Calculated properties

r2SCAN ΔSCF on r2SCAN+rVV10 geometries predicts that an S atom (in SH; bonded to H, and to Ga of the surface) of the adsorbed product of the step H2S → SH* + H* (H2S dissociates at a bond to H) on pristine GaAs(110) (adsorbed at an areal density of 0.74/nm²) (remark: not checked against measurements; the product may have lower forms) has a ΔE_B(S 2p3/2) relative to S bound to 2 H in H2S(g) of -3.88 eV, a S 2p3/2 BE shift, initial-state part (reference: S bonded to 2 H in gas-phase H2S) of -0.74 eV and a S 2p3/2 final-state shift (screening part only) vs. S bonded to 2 H in H2S(g) of -3.14 eV.

PBEsol ΔSCF on r2SCAN+rVV10 geometries predicts that an S atom (bonded to 2 H, and to Hf of the surface; donating an H bond to O) of intact adsorbed H2S on fluorine-terminated m-HfO2(001) with a bridging F density of 7.6 nm⁻² (adsorbed at an areal density of 0.95/nm²) (remark: not checked against measurements; one of several forms of this termination; the surface is metastable, as it has a lower form) has a ΔE_B(S 2p3/2) relative to S bound to 2 H in H2S(g) of -0.43 eV.